rev-vdW-DF2 predicts that the elementary step AlH(CH3)2Br* + ScBr2* → AlH(CH3)Br* + Sc(CH3)Br2* on Al/Sc-terminated Al3Sc(111) (remark: the saddle is only one stage's, and another may be higher; DFT didn't follow the whole path) has a Al-C distance in the transition state (breaking bond) of 3.54 Å, a C-Sc distance in the transition state (forming bond) of 2.20 Å, a magnitude of the transition state's imaginary frequency (rigid slab) of 29 cm-1, a net Bader charge on the adsorbate in the transition state of -1.19 e and a zero-point correction to the forward barrier of -0.05 eV.
rev-vdW-DF2 predicts that the reaction Al(C2H5)* → Al* + C2H5* on Al-terminated γ-TiAl(110) has a Al-C distance in the transition state (breaking bond) of 2.77 Å, a magnitude of the transition state's imaginary frequency (rigid slab) of 97 cm-1, a net Bader charge on the adsorbate in the transition state of -0.92 e and a zero-point correction to the forward barrier of -0.05 eV.
rev-vdW-DF2 gives Al(C2H5)2Cl(a) → Al(C2H5)Cl(a) + C2H5(a) at the Al-terminated RuAl(100) surface (remark: the saddle has no imaginary mode on a rigid slab) a Al-C distance in the transition state (breaking bond) of 2.33 Å, a net Bader charge on the adsorbate in the transition state of -1.40 e and a zero-point correction to the forward barrier of -0.02 eV.
rev-vdW-DF2 predicts that the reaction Al(CH3)* + H* → Al* + CH4* on Al-terminated θ-CuAl2(001) has a Al-C distance in the transition state (breaking bond) of 2.23 Å, a C-H distance in the transition state (forming bond) of 1.48 Å, a magnitude of the transition state's imaginary frequency (rigid slab) of 1274 cm-1, a net Bader charge on the adsorbate in the transition state of -0.24 e and a zero-point correction to the forward barrier of -0.01 eV.
rev-vdW-DF2 predicts that decomposition of adsorbed Al(CH3)2F to adsorbed Al(CH3)F and adsorbed CH3 on Al/Ni-terminated NiAl(110) has a Al-C distance in the transition state (breaking bond) of 2.82 Å, a magnitude of the transition state's imaginary frequency (rigid slab) of 83 cm-1, a net Bader charge on the adsorbate in the transition state of -0.28 e and a zero-point correction to the forward barrier of -0.01 eV.
rev-vdW-DF2 predicts that Al(C2H5)* → Al* + C2H5* on the Al/Ir-terminated IrAl(110) surface (remark: a much lower path may exist) has a Al-C distance in the transition state (breaking bond) of 2.69 Å, a magnitude of the transition state's imaginary frequency (rigid slab) of 76 cm-1, a net Bader charge on the adsorbate in the transition state of 0.68 e and a zero-point correction to the forward barrier of -0.04 eV.
rev-vdW-DF2 predicts that the reaction Al(CH3CH(CH2)CH3)* + H* → Al* + CH3CH(CH3)CH3* on Al-terminated Al3Ti(110) has a Al-C distance in the transition state (breaking bond) of 2.21 Å, a C-H distance in the transition state (forming bond) of 1.44 Å, a magnitude of the transition state's imaginary frequency (rigid slab) of 1303 cm-1, a net Bader charge on the adsorbate in the transition state of -0.22 e and a zero-point correction to the forward barrier of -0.03 eV.
rev-vdW-DF2 predicts that CH3CH(CH2)CH3 transfer from adsorbed Al(CH3CH(CH2)CH3)Cl to the Al/Rh-terminated RhAl(110) surface leaving adsorbed AlCl has a Al-C distance in the transition state (breaking bond) of 2.65 Å, a magnitude of the transition state's imaginary frequency (rigid slab) of 130 cm-1, a net Bader charge on the adsorbate in the transition state of 0.31 e and a zero-point correction to the forward barrier of -0.07 eV.